At the HSE06 ΔSCF on r2SCAN+rVV10 geometries level, a surface F atom (bonded to Hf; 0.5 Å below the adsorbate-free surface's top heavy atom; one of 2 alike) beside reacted SF4 (split into F3S (with no bond to the surface) and F (on Hf)) on fluorinated monoclinic HfO2(-111) surface (18.3 F/nm²) (θ = 0.76 nm⁻²) (remark: its lab check passed, but had no case like this; the surface is metastable, as it has a lower form; other products may be lower) shows a F 1s core ionization energy (relative to the vacuum level of the surface with no adsorbate, calibrated using one experimental peak) of 691.23 eV.